a-InGaO (In:Ga = 1:2), Ga atom (neighbours O at 1.82, 1.86, 1.88 and 1.89 Å; nearest metal Ga at 3.04 Å; 2.93 Å from the defect) at an O vacancy with one H 3.7 Å away (charge 0; as H on metal; the missing O was bonded to 3 Ga; the metals nearest to the vacant site are Ga at 1.7 Å, In at 2.2 Å, In at 2.3 Å, In at 3.0 Å and Ga at 3.4 Å) by LAK on r2SCAN geometries (remark: not checked against measurements; a learned potential made the glass; the isotropic part lacks core polarization; this form is never the stable one in HSE06) -> A$_{iso}$(⁶⁹Ga) 94.0 MHz, ⁶⁹Ga hyperfine tensor eigenvalue closest to zero 90.0 MHz, ⁶⁹Ga hyperfine coupling A$_{yy}$ (intermediate-magnitude principal value) 91.0 MHz, principal ⁶⁹Ga HFCC (largest in magnitude) 101 MHz
magnesium and tantalum co-doped HfO$_2$, antipolar orthorhombic phase (Pbca), at 3.12% and 6.25% of cation sites, respectively, σ = 0, single SQS configuration, Hf$_{29}$Ta$_2$MgO$_{64}$ by r2SCAN+rVV10 -> CN_eff(O) 3.4, average bond length of O 2.124 Å
interstitial La in a-SiCN:H with 21 at.% H, defect charge +1, ensemble average over cells by HSE06 on r2SCAN geometries (remark: not checked against measurements; the glass is a bond-switching model; the guest binds to a flaw of the glass in some cells; a lower path may be missing; the glass settles at the lowest site, which raises the barrier) -> diffusion barrier for 10 Å of travel starting at the global-minimum site 4.33 eV
Ge(100)-2×1 with the dangling bond of every dimer atom saturated by one H, etch step (*Ge)Ge(OH)3 + H2O(g) + NH3(g) → *GeH + Ge(OH)4(g) + NH3(g) (H2O breaking the last Ge-Ge back bond, with NH3 as the proton's relay; once the site has reacted with 2 H2O), 1.28 nm² surface cell by HSE06-D3(BJ)//r2SCAN+rVV10 (remark: its k-points omit Γ, so the gap may be too wide; may include the relief of strain in an etched pit) -> calculated post-step slab gap (thin slab, incl. surface states, free of gaseous products) 1.88 eV, highest occupied eigenvalue of the reacted slab, referenced to the vacuum level, with no gas-phase products present -5.14 eV, slab LUMO energy vs. vacuum after reaction, with any gas-phase product removed -3.26 eV
monolayer SnSSe on monolayer ZrS$_2$, S-Sn-Se from the bottom, in AbC AbC stacking, anion positions in capital letters, lowest plane first, strained to remove the lattice mismatch by LDA (remark: not checked against measurements) -> spacing of the atomic planes bounding the van der Waals gap 2.740 Å, ΔV (top vacuum − bottom vacuum) 215.7 mV, ω$_{shear}$ (rigid layers) 21.1 cm^-1, layer-breathing mode (LBM) frequency for rigid layers 38.6 cm^-1
the aqueous cleavage of the Si-C bond of Si(OH)F2-CH3 (a cluster model of a low-k organosilicate) by H3PO4, 3 further explicit waters, etchant at 1 mol/L, associative path by PBE0-D3(BJ)/SMD//B3LYP-D4 (remark: this method missed its lab check; the change with temperature is unreliable) -> log10 k (Eyring, per bond, k in s⁻¹, 80 °C, 1 M etchant) -12.6, log10 k (Eyring, per bond, k in s⁻¹, 160 °C, 1 M etchant) -9.9
adsorbate-free Ti(0001), C atom (in C5H14NSi; bonded to 3 H and Si; one of 3 alike) of reacted SiMe3(NMe2) (split into C5H14NSi (on Ti) and H (on Ti)), surface coverage 0.84 nm⁻² by RPBE ΔSCF on r2SCAN+rVV10 geometries (remark: its lab check passed, but had no case like this; other products may be lower; the hole is probably overscreened in this small cell; a charge-transfer final state, so the main line may lie higher) -> BE(C 1s) relative to the Fermi edge with single-line experimental calibration 285.24 eV
reaction CoBr(CO)$_3$(g) + e⁻ → CoBr(CO)$_2$⁻(g) + CO⁺(g) + e⁻ by CCSD(T)//ωB97X-D3(BJ) (remark: not checked against measurements; some of this molecule's thresholds have a large triples correction; a ground state's spin is unsure) -> thermodynamic threshold energy at 0 K 12.99 eV
aqueous conversion of [Ti(C2O4)(H2O)4]⁺ (octahedral, doublet, ligand bound by 2 carboxyl O) to [Ti(C2O4)(H2O)5]⁺ (capped octahedral, doublet, ligand bound by 2 carboxyl O), balanced by liquid water; ligand, in any protonation state: oxalate by ωB97M-V/SMD//B3LYP-D4 with 12 explicit outer waters and a learned potential's vibrations (remark: not checked against measurements; unsure by about 10 kJ/mol) -> standard-state Gibbs free energy change (25 °C) 15.0 kJ/mol
bare (-111) surface of monoclinic ZrO$_2$, C atom (bonded to 3 H and C) of intact adsorbed BuSH, surface coverage 0.75 nm⁻² by HSE06 ΔSCF on r2SCAN+rVV10 geometries (remark: its lab check passed, but had no case like this; at best metastable, as a reacted form is lower) -> C 1s core-level binding energy (CLBE, from the surface's pre-adsorption vacuum level, aligned to one measured peak) 289.72 eV
Si2N2O [Cmc21], F on O's site next to a vacancy of Si, charge -1, C1 symmetry, atom: the defect's F, with 1 Si as neighbours by PBEsol at r2SCAN's lattice -> highest local vibrational mode (LVM) frequency with only this atom allowed to move 691 cm^-1
reaction MoH2Cp2* + O* → MoH2(Cp)* + cyclo[CH(O)CHCHCHCH]* on Mo(321) by harmonic transition-state theory on rev-vdW-DF2 (remark: this method missed its lab check on barriers; the path's real top is probably higher; only an estimate, as no saddle converged) -> base-10 logarithm of the per-site reverse rate constant in s⁻¹ at 300 °C and unit coverages -4.5